Formula; Symmetry; Method; P type limit above valence band [eV]; N type limit below conduction band [eV]
Cu₂CdGeTe₂Se₂; Fmm2; r²SCAN+rVV10 with HSE06 band edges; -0.15; 0.20